{"compound": "orthorhombic GeIn3O6", "space_group": "Cmc21, no. 36", "system": "Ge_{In}× center (5-fold site), 40-atom cell, from the pure elements", "method": "DFT-PBEsol", "defect formation enthalpy ΔHf [eV]": 0.48}
{"compound": "rhombohedral Cr2Hf2N5Ti", "space_group": "R-3m, no. 166", "system": "Hf_{Ti}× center, 40-atom cell, from the pure elements", "method": "DFT-r2SCAN", "remark": "doubtful", "defect formation enthalpy ΔHf [eV]": 0.27}
{"compound": "LiRuF6", "space_group": "P312", "system": "neutral H interstitial, 24-atom cell, from the pure elements", "method": "MS-B86bl", "remark": "doubtful: it includes the strain energy of another functional's geometry", "defect formation enthalpy ΔHf [eV]": -0.29}
{"compound": "Hf6CN5", "space_group": "R-3", "system": "neutral C-on-N antisite (site 2 of 3), 48-atom cell, from the pure elements", "method": "DFT-HSE06", "remark": "doubtful: it includes the strain energy of another functional's geometry", "defect formation enthalpy ΔHf [eV]": 1.86}